Calculated properties

Crystal, Case, Functional, Remark, Result
interstitial hydrogen in amorphous indium gallium zinc oxide (In:Ga:Zn = 1:2:1), mean value over samples, r2SCAN + transition-state theory, "a learned potential made the glass; the activation energy is too high, to judge by measurements", "log10 D (cm²/s) at 100 °C, q = +1 -19.0; log10 D (cm²/s) at 200 °C, q = +1 -15.3; log10 D (cm²/s) at 300 °C, q = +1 -12.9; log10 D (cm²/s) at 400 °C, q = +1 -11.2"
an O vacancy in amorphous In-Zn oxide (In:Zn = 1:2), 156-atom sample no. 2, DD-PBE0 + transition-state theory with r2SCAN prefactors, a learned potential made the glass; not checked against measurements; corrected for the glass's own relaxation, "log10 defect diffusivity (cm²/s), 300 °C, EF at conduction band minimum, trapping at q = 0 -10.7; log10 defect diffusivity (cm²/s), 400 °C, EF at conduction band minimum, trapping at q = 0 -9.2"